DFT results

a-In–Ga–Zn–O with cation ratio In:Ga:Zn = 3:1:2, Ga atom (bonded to 5 O; to 4 O without the defect; 2.94 Å from the defect) at interstitial H (charge +1; as a hydroxyl; nearest metals In at 2.6 Å, In at 2.6 Å, In at 2.7 Å, Ga at 2.8 Å and Ga at 2.9 Å) / LAK on r2SCAN geometries (remark: such values missed their lab check; a learned potential made the glass) / C_Q(⁷¹Ga) -6.0 MHz
amorphous InGaZnO4 of low density (5.24 g/cm³), Ga atom (bonded to 4 O; 3.50 Å from the defect) at an O vacancy (charge +2; the missing O was bonded to 1 In and 2 Ga; nearest metals Ga at 1.9 Å, Ga at 2.2 Å, In at 2.7 Å, Ga at 3.2 Å and Zn at 3.5 Å) / r2SCAN (remark: such values missed their lab check; a learned potential made the glass; the sign means little, as η is near 1) / C_Q(⁷¹Ga) -26.2 MHz / EFG asymmetry parameter η 0.94
amorphous In-Ga-Zn oxide (In:Ga:Zn = 2:1:1), Ga atom (bonded to 4 O at 1.76 to 1.88 Å), defect-free, quenched sample 7 / HSE06 on r2SCAN geometries (remark: such values missed their lab check; a learned potential made the glass) / C_Q(⁷¹Ga) -23.9 MHz
amorphous In-Ga-Zn oxide (In:Ga:Zn = 1:4:1), Ga atom (bonded to 5 O; 3.64 Å from the defect) at interstitial H (charge -1; as H on metal; nearest metals Zn at 1.6 Å, Ga at 1.8 Å, Ga at 2.7 Å, Ga at 3.4 Å and Ga at 3.4 Å) / HSE06 on r2SCAN geometries (remark: such values missed their lab check; a learned potential made the glass; usually not the lowest form at this charge) / C_Q(⁷¹Ga) 16.0 MHz